Calculated properties

| formula | system | functional | remark | result |
|---|---|---|---|---|
| slab model of the monoclinic ZrO2 (-101) surface (P21/c, free-standing, 8 cation layers) | 1 × (2 N replacing 3 O) per surface in a 35 Å² cell | r2SCAN+rVV10 | not checked against measurements | average bond length d_avg of surface O coordinated to 2 metal atoms 1.99 Å; average Bader charge of 2-fold coordinated surface O -1.30 e; average bond length d_avg of surface O coordinated to 3 metal atoms 2.10 Å; average Bader charge of 3-fold coordinated surface O -1.31 e |
| free-standing (001) slab of polar orthorhombic (Pca21) HfO2 with 8 cation layers | 2 adsorbed H2O per face in a 26 Å² cell, negative face given 1 H⁺ taken from the positive face, polar direction c | r2SCAN+rVV10 | not checked against measurements | avg. O bond length (O CN = 2, positive polar face) 2.01 Å; ⟨q_Bader⟩ of O_2c at the positive polar surface -1.30 e; mean bond length ⟨d⟩ between OH and its 2 cation neighbours on the face with positive bound charge 2.16 Å; average Bader charge of OH coordinated to 2 cations on the positively polarized surface -0.68 e |
| freestanding (101)-oriented tetragonal Hf0.5Zr0.5O2 (P42/nmc) thin film with a thickness of 6 cation layers | Miller indices referred to a 3.6 × 3.6 × 5.2 Å cell, alternating Hf and Zr planes, 1×2 supercell, clean surfaces | r2SCAN+rVV10 | not checked against measurements | mean cation–O bond length for 2-coordinate O on the higher-vacuum-level side 2.08 Å; mean Bader charge on O atoms coordinated to 2 cations on the higher-vacuum-level face -1.31 e; mean cation–O bond length for 3-coordinate O on the higher-vacuum-level side 2.20 Å; mean Bader charge on O atoms coordinated to 3 cations on the higher-vacuum-level face -1.35 e; mean cation–O bond length for 4-coordinate O on the higher-vacuum-level side 2.21 Å; mean Bader charge on O atoms coordinated to 4 cations on the higher-vacuum-level face -1.34 e |